C2H6IN in Pbca | rVV10 | bulk modulus B0: 8 GPa
Cu2ZnSiSSe3 in Cm | PBEsol+U | average volume per atom: 19.8 Å^3/atom
Cr3AgO8 in C2/m | DFT (PBEsol) | average volume per atom: 13.1 Å^3/atom
Mo2RhAl in P4/mmm, in the unit cell of Mo2RhCo | DFT (PBEsol) | Debye temperature from elastic constants: 485.0 K